Computed values

[HISS] CrB-type manganese monoboride, (001)-plane biaxial strain: +3%, cell clamped out of plane: density of states within about 0.2 eV of the Fermi level = 0.237 states/eV per atom, spin polarisation near the Fermi level = -23.03 %, largest spin moment on one atom = 3.090 μB
[PBEsol+DMFT] Zr4Co3NiSi4 in I-42m, ε_biax = +0.5% in the (001) plane: largest lasting moment of a d shell in the paramagnet = 0.374 μB, largest instantaneous moment of a d shell = 1.420 μB, mass enhancement of the quasiparticles = 1.252
[GGA-PBEsol] PdCrO4 in Cmmm, spins 120° spiral: density of states within about 0.4 eV of the Fermi level = 0.424 states/eV per atom, largest spin moment on one atom = 1.474 μB, energy relative to the parallel start = 2.710 meV per Cr atom
[MACE-MPA-0 (machine-learned potential)] Ru3Cu2Co2 in C2/m: lowest optical phonon at the zone centre (negative if imaginary) = 111.7 cm⁻¹
[PBEsol+DMFT] SrCrSi4O10 in P4/ncc: largest lasting moment of a d shell in the paramagnet = 3.900 μB, largest instantaneous moment of a d shell = 3.957 μB
[PET-OMat-S (machine-learned potential)] Ti2ZrC in P6_3/mmc (remark: without LO-TO splitting): highest zone-center phonon = 626 cm⁻¹
[LMBJ] CaZnCdWO6 in R3: calculated band gap = 4.12 eV
[PET-OMAD-S (machine-learned potential)] Nb2MoGa2 in P4/mbm: lowest optical phonon at the zone centre (negative if imaginary) = 79.06 cm⁻¹